Calculated properties

## NaSnBr3 in Cmc2_1, no. 36
rVV10 results
remark: without LO-TO splitting
highest phonon wavenumber at q = 0 (without LO–TO splitting): 181 1/cm